At the rev-vdW-DF2 level, the CH2CHCHCH + O → CH2CHCHC + OH reaction with all species adsorbed on Ru(10-11) shows a transition-state C–H bond length for the bond being broken of 1.32 Å, a transition-state H–O distance for the bond being formed of 1.37 Å, a transition-state imaginary-mode wavenumber with immobile slab atoms, sign dropped of 1396 1/cm, a Bader charge on the adsorbate in the transition state (net) of -1.23 e and an E_ZPE(TS) − E_ZPE(IS) of -0.12 eV.